## the aqueous cleavage of the Si-C bond of Si(OSiH3)(OH)2-CH3 (a cluster model of a low-k organosilicate) by water (helped by ethylenediamine), 3 further explicit waters, etchant at 1 mol/L, associative path
ωB97M-V/SMD//B3LYP-D4 results
remark: this method missed its lab check; the change with temperature is unreliable
Gibbs energy barrier at 80 °C (largest rise from the reactants or any minimum reached first): 159.0 kJ/mol
log10 of the Eyring rate per bond in s⁻¹ (80 °C, 1 mol/L of etchant): -10.6

## dinickel silicide (Ni2Si) [Pnma, no. 62], P on Si's site near Si on Ni's site, replacing one 4c Ni atom whose nearest neighbor is Si at 2.29 Å
RPBE results
remark: not checked against measurements
formation energy relative to that of P on Ni's site, at the 4c Ni site whose nearest neighbor is Si at 2.29 Å: -0.26 eV

## calcium difluoride (CaF2) [Fm-3m, no. 225], oxygen–vacancy defect pair (O_F–V_F), ground-state structure at each charge state q
DD-r2SCAN results
remark: not checked against measurements
relaxation volume (charge 0): 1.3 Å³
slope of the formation energy with tensile biaxial strain in the (001) plane (charge 0, minimum over orientations): -27 meV/%
slope of the formation energy with tensile biaxial strain in the (001) plane (charge 0, maximum over orientations): -3 meV/%
slope of the formation energy with tensile strain under uniaxial stress along [110] (charge 0, minimum over orientations): -7 meV/%
slope of the formation energy with tensile strain under uniaxial stress along [110] (charge 0, maximum over orientations): -1 meV/%

## amorphous InGaZnO4 with 6.9 OH/nm², band of the Ga-O stretch of OH bonded to Ga (one mode per cell) at the reacting site before the step O-H* + O-SiMe2(NMe2)* → (O)2SiMe2* + HNMe2 (earlier: SiMe2(NMe2)2 binds at O-H and loses NMe2 as HNMe2), cell area 1.2 nm²
rev-vdW-DF2 results
remark: such values missed their lab check in r2SCAN+rVV10; one small patch, and a learned potential made the glass
harmonic wavenumber: 582 cm-1

## OH-terminated m-ZrO2(-111) (4.5 bridging OH nm⁻²), C atom (bonded to 2 H and 2 C) of intact adsorbed Si(nPr)Cl3, surface coverage 0.75 nm⁻²
HSE06 ΔSCF on r2SCAN+rVV10 geometries results
remark: not checked against measurements; partly dissociated, with a bond stretched by over 18%; at best metastable, as a reacted form is lower; a bond of the surface opens
core-level C 1s binding-energy shift (relative to C bonded to 2 H and 2 C in gaseous Si(nPr)Cl3): -1.80 eV

## nitrogen interstitial close to the amorphous HfO2/amorphous In3GaZn2O8 interface, 0.6 Å into the amorphous In3GaZn2O8 from interface 2, bonded to 2 O at charge +3, bonded to 2 Hf + 1 In + 1 O at charge -1
r2SCAN results
remark: one site in one model; the glass itself may hold the carrier; includes a wider rearrangement of the stack; not converged with the cell's size; the same calculation in HSE06 missed its lab check
transition level above valence band of amorphous In3GaZn2O8 (+3/+2): 0.61 eV
transition level above valence band of amorphous In3GaZn2O8 (+2/+1): 1.07 eV
transition level above valence band of amorphous In3GaZn2O8 (+1/0): 0.95 eV

## Ru(10-10) surface carrying 13.1 adsorbed hydrogen atoms per nm², with no termination before adsorption, 0.92 nm² surface cell
RPBE//r2SCAN+rVV10 results
remark: r2SCAN+rVV10 missed its lab check on level shifts; r2SCAN+rVV10's magnetism here may be an artefact
work function: 5.21 eV
change in work function from the unmodified surface: 0.65 eV

## Co(CO)3(NO) adsorbate on the CoAl(110) slab with mixed Al–Co termination and a pre-existing Al adlayer of 14.3 atoms/nm², surface cell area 0.91 nm²
optB88-vdW//rev-vdW-DF2 results
remark: the same calculation in rev-vdW-DF2 missed its lab check on clean surfaces; the surface itself rearranges; the layer rearranges into a lower form than its reference; an adsorbed state may be short-lived
adsorption energy (negative if bound): -3.00 eV
change in adsorption energy from the clean surface (positive if weaker): -0.13 eV

## hafnium(IV) silicate (HfSiO4) [I4_1/amd, no. 141], boron–lanthanum defect pair (B_Si–La_Hf), charge -1, Cs symmetry, local vibrational mode: the highest of 2, in a phonon gap
r2SCAN results
remark: its lab check passed, but had no case like this
isotope shift of the harmonic wavenumber (¹⁰B in place of ¹¹B at the defect's B): 26.6 cm-1

## a-Ga-Zn-O (cation ratio Ga:Zn = 2:1), O atom (bonded to 3 Ga; to 2 Ga and 1 Zn without the defect; 2.98 Å from the defect) at an O vacancy holding two H (charge +2; as one H on metal and a hydroxyl; the missing O was bonded to 2 Ga and 1 Zn; nearest metals Ga at 1.7 Å, Zn at 2.0 Å, Ga at 2.5 Å, Zn at 2.9 Å and Ga at 3.1 Å)
r2SCAN results
remark: not checked against measurements; a learned potential made the glass; includes a lasting rearrangement of the glass; without the cell's charged background, about 0.2 eV higher per unit of positive charge; with the core hole its sign may differ
initial-state O 1s binding-energy shift (relative to its element's mean in the defect-free film): -0.16 eV
initial-state O 1s binding-energy shift (relative to the same atom without the defect): 0.41 eV

## Ta(110) surface carrying 4.3 adsorbed oxygen atoms per nm², with no termination before adsorption, reaction H2O(g) → O(surface) + H2(g), 0.92 nm² surface cell
RPBE//r2SCAN+rVV10 results
remark: r2SCAN+rVV10 missed its lab check
mean reaction energy (from zero up to this coverage): -2.27 eV

## adsorbed MoF2 on the Mo–Si-terminated t-MoSi2(110) surface (t = tetragonal)
rev-vdW-DF2 results
shortest bond from adsorbate Mo to surface Si: 2.34 Å
shortest bond from adsorbate Mo to surface Mo: 2.87 Å
shortest bond from adsorbate F to surface Mo: 2.25 Å
Mo-F bond length within the adsorbate: 1.99 Å

## adsorbate-free amorphous Al2O3, one impact of a neutral 25 eV Ar atom, normal incidence, aimed at a point 0.1 Å from the middle of the widest gap between the top atoms, trajectory passing 0.60 Å from O 1.6 Å below the top and 1.78 Å from Al 1.7 Å below the top, slab at 0 K
r2SCAN molecular dynamics results
remark: not checked against measurements; one trajectory, not a mean; a learned potential made the glass
number of the slab's bonds left broken (between the atoms that remain, after relaxing): 2
number of new bonds in the slab (between the atoms that remain, after relaxing): 5

## gaseous ZnCl2(NCMe), name: (acetonitrile)dichlorozinc
binary-encounter-Bethe (BEB) theory on G0W0 levels//ωB97X-D3(BJ) results
remark: this method missed its lab check
peak total electron-impact ionization cross section: 15.4 Å²

## a-InGaZnO (In:Ga:Zn = 2:1:2), O atom (bonded to 1 In, 1 Ga and 2 Zn at 1.88 to 2.25 Å), defect-free, melt-quenched sample 6
HSE06 on r2SCAN geometries results
remark: such values missed their lab check; a learned potential made the glass
quadrupole coupling C_Q of ¹⁷O: 3.41 MHz

## 3C-carborundum, molybdenum dopant on a silicon site (Mo_Si), 3C polytype, charge 0, spin 1, about Td symmetry, nucleus: Mo with 4 C at 2.03 Å, part of the defect and with the most spin
HSE06 results
remark: not checked against measurements
quadrupole coupling eQVzz/h of ⁹⁵Mo: 0.00 MHz

## OH-terminated anatase TiO2(001) (4.7 terminal OH nm⁻²), surface Ti atom (bonded to 5 O, and to N of the adsorbate; 1.6 Å below the adsorbate-free surface's top heavy atom) beside intact adsorbed BuNH2, surface coverage 0.78 nm⁻²
r2SCAN ΔSCF on r2SCAN+rVV10 geometries results
remark: the real surface's full reconstruction is left out; its calibration, in a metal, may not carry over; at best metastable, as a reacted form is lower; less sure for a transition metal in a compound
core-level Ti 2p3/2 binding energy (from the vacuum level of the adsorbate-free surface, calibrated to one measured line): 463.35 eV

## the gas-phase oxidative addition Ir(CH2CHCH2)(CO)2 + H2O → IrH(CH2CHCH2)(OH)(CO)2
ωB97X-D3(BJ) results
reaction entropy at 298 K and 1 bar: -156.2 J/(mol K)
zero-point contribution to the reaction enthalpy: 7.0 kJ/mol

## Zn7MgSe8 [F-43m, no. 216], silicon dopant on a magnesium site (Si_Mg), atomically ordered alloy, each species in equilibrium with its pure elemental phase
HSE06 results
remark: not checked against measurements
formation energy with Fermi level in mid gap: 2.88 eV
most stable charge with Fermi level in mid gap: 2 e
formation energy with Fermi level at valence band top (charge +2): 0.38 eV
formation energy with Fermi level at valence band top (charge 0): 4.15 eV

## CoSi2 [Fm-3m], Sc migration by the vacancy mechanism, starting from Sc on Co's site and a vacancy of Co, whose lowest pair has Sc moved to Si's site
PBEsol on r2SCAN geometries results
remark: not checked against measurements; activation energies built on it missed their lab check
migration barrier (in all three dimensions): 2.29 eV
top of the highest hop in which the guest moves (above the lowest guest-vacancy pair): 2.29 eV

## cyclo[CH(SiI2)CHCHCHCH] adsorbed on Si-terminated Mo5Si3(110)
rev-vdW-DF2 results
remark: some starts fell apart, so it may be short-lived
longest C-C bond length within the adsorbate: 1.57 Å

## Ge–Si oxidation reaction between ClO⁻ and the GeH(SiH3)(OH)–SiH3 molecular cluster model of SiGe in aqueous solution, stepwise oxidation mechanism, 3 additional explicit waters, etchant concentration 1 mol/L
PBE0-D3(BJ)/SMD//B3LYP-D4 results
remark: this method missed its lab check
Gibbs energy of the reactant complex relative to the separated reactants (25 °C): 18.0 kJ/mol
Gibbs energy of the first transition state relative to the separated reactants (Si-O forms, 25 °C): 40.9 kJ/mol
Gibbs energy of the intermediate relative to the separated reactants (with the bond whole, 25 °C): 31.9 kJ/mol
Gibbs energy of the second transition state relative to the separated reactants (Ge-O forms, Ge-Si breaks and O-Cl breaks, 25 °C): 36.8 kJ/mol
Gibbs energy of the product complex relative to the separated reactants (25 °C): -389.5 kJ/mol

## gaseous RuI2, name: ruthenium diiodide
G0W0@ωB97X-D3(BJ)//ωB97X-D3(BJ) results
remark: not checked against measurements
binding energy of occupied level 7 (counted from the highest, with levels of like energy grouped): 10.3 eV
binding energy of occupied level 8 (counted from the highest, with levels of like energy grouped): 10.6 eV
binding energy of occupied level 9 (counted from the highest, with levels of like energy grouped): 11.5 eV
binding energy of occupied level 10 (counted from the highest, with levels of like energy grouped): 12.0 eV
binding energy of occupied level 11 (counted from the highest, with levels of like energy grouped): 12.3 eV
binding energy of occupied level 12 (counted from the highest, with levels of like energy grouped): 12.8 eV

## aqueous SiF3-CH2CH2SiH3 + F⁻ reaction (Si-C cleavage, SiC or SiCO cluster model), associative attack at 1 molar etchant, with 3 more water molecules included explicitly
ωB97M-V/C-PCM//B3LYP-D4 results
remark: this method missed its lab check
Gibbs energy barrier at 25 °C (largest rise from the reactants or any minimum reached first, even off the path): 117.9 kJ/mol
log10 of the Eyring rate per bond in s⁻¹ (25 °C, 1 mol/L of etchant): -7.9